Simulation summary

Mn4 Sc1 Zr1 (F-43m) by DFT (r2SCAN) (remark: doubtful: the cells may be in different spin or electronic states, so their differences needn't come from the stated change; without LO-TO splitting) => highest optical phonon frequency at Γ 316 cm-1